Relaxed structures from a DFT study of CH adsorbed on Co/Si-terminated CoSi(100) precovered with 12.8 Si per nm²

They can include metastable forms and reference structures, such as a clean host or a free molecule. Learned potentials proposed many of the starting structures, and made any amorphous part.

A slab (CCo48HSi63), relaxed in rev-vdW-DF2 with the first 48 atoms held:
113
Lattice="12.4992 0 0 -3.1248 9.3744 0 0 0 25" pbc="T T F"
Co 0 2.219 6
Co 6.25 2.219 6
Co 3.125 5.344 6
Co 9.374 5.344 6
Co 0 8.469 6
Co 6.25 8.469 6
Si 0.983 0 6.055
Si 7.232 0 6.055
Si 4.107 3.125 6.055
Si 10.357 3.125 6.055
Si 0.983 6.25 6.055
Si 7.232 6.25 6.055
Si 4.687 0.58 6.874
Si 10.937 0.58 6.874
Co 2.468 1.562 6.929
Co 8.718 1.562 6.929
Si 1.562 3.704 6.874
Si 7.812 3.704 6.874
Co -0.657 4.687 6.929
Co 5.593 4.687 6.929
Si -1.562 6.829 6.874
Si 4.687 6.829 6.874
Co 2.468 7.812 6.929
Co 8.718 7.812 6.929
Co 4.687 2.468 8.21
Co 10.937 2.468 8.21
Co 1.562 5.593 8.21
Co 7.812 5.593 8.21
Co -1.562 8.718 8.21
Co 4.687 8.718 8.21
Si 0.58 1.562 8.264
Si 6.829 1.562 8.264
Si 3.704 4.687 8.264
Si 9.954 4.687 8.264
Si 0.58 7.812 8.264
Si 6.829 7.812 8.264
Co 5.344 0 9.139
Co 11.594 0 9.139
Si 3.125 0.983 9.084
Si 9.374 0.983 9.084
Co 2.219 3.125 9.139
Co 8.469 3.125 9.139
Si 0 4.107 9.084
Si 6.25 4.107 9.084
Co -0.906 6.25 9.139
Co 5.344 6.25 9.139
Si 3.125 7.232 9.084
Si 9.374 7.232 9.084
Co 0.012 2.206 10.414
Co 6.249 2.232 10.441
Co 3.148 5.339 10.405
Co 9.371 5.338 10.425
Si 0.986 6.272 10.449
Co -0.001 8.489 10.427
Co 6.28 8.468 10.413
Si 7.239 0.019 10.462
Si 4.108 3.123 10.509
Si 10.36 3.115 10.481
Si 7.233 6.24 10.495
Si -2.14 9.369 10.504
Si 10.966 0.549 11.311
Si 4.685 0.576 11.32
Co 8.721 1.577 11.335
Si 1.574 3.712 11.266
Si 7.807 3.685 11.322
Co -0.659 4.687 11.297
Si -1.57 6.814 11.3
Si 4.694 6.816 11.274
Co 2.454 7.842 11.294
Co 2.475 1.566 11.383
Co 5.577 4.667 11.409
Co 8.722 7.788 11.388
Co 1.584 5.622 12.525
Co 4.719 8.711 12.53
Co 10.971 2.428 12.604
Co 7.822 5.505 12.637
Co -1.515 8.656 12.642
Si 0.595 1.569 12.723
Co 4.68 2.38 12.683
Si 6.837 7.753 12.745
Si 6.879 1.572 12.807
Si 10.009 4.645 12.782
Si 3.683 4.676 12.802
Si 0.634 7.822 12.802
Si 9.372 0.916 13.441
Si 0.053 4.08 13.402
Si 3.16 7.202 13.383
Co 2.163 3.123 13.533
Co -0.846 6.188 13.496
Co 5.292 6.198 13.534
Si 3.107 0.932 13.643
Si 6.278 4.027 13.64
Si 9.448 7.111 13.611
Co 2.289 9.347 13.613
Co 8.574 9.319 13.624
Co 8.558 3.095 13.653
Si 8.025 5.669 14.971
Si -1.693 9.134 15.01
Si 5.067 2.51 15.05
Si 6.953 8.9 15.243
Si 12.054 1.258 15.485
Si 3.141 3.799 15.536
Si 3.881 6.103 15.49
Si -0.265 7.223 15.494
Si 6.494 0.729 15.629
Si 0.852 3.25 15.589
Si -0.901 4.965 15.56
Si 2.144 8.012 15.567
Si 8.812 1.787 15.67
Si 6.105 6.78 15.701
Si 9.375 4.058 15.869
C 10.436 0.963 16.435
H 10.424 0.914 17.532
